First-principles data

Crystal & Symmetry & System & Functional & Remark & Result \\
\hline
(As2)(As4S4) & No. 115 & (102) facet & r2SCAN+rVV10 & - & surface energy 0.11 J/m2 \\
LiScS2 & No. 156 & - & r2SCAN+rVV10 & - & formation energy -2.00 eV/atom \\
Li2Y2MgHfZr3N8 & P3m1 & - & GGA-PBEsol & - & volume 11.6 Å³/atom \\
WBO3 & No. 167 & temperature: 300, grain: 20 & r2SCAN+U & without scattering by spins & lattice thermal conductivity in its best direction at 300 K by the Boltzmann equation in r2SCAN+U 36.09 W/(m K); mean lattice thermal conductivity with one isotope of each element at 300 K by the Boltzmann equation in r2SCAN+U 36.05 W/(m K); lattice thermal conductivity along a at 300 K by the Boltzmann equation in r2SCAN+U 36.09 W/(m K); lattice thermal conductivity along b at 300 K by the Boltzmann equation in r2SCAN+U 36.09 W/(m K); lattice thermal conductivity along c at 300 K by the Boltzmann equation in r2SCAN+U 33.54 W/(m K) \\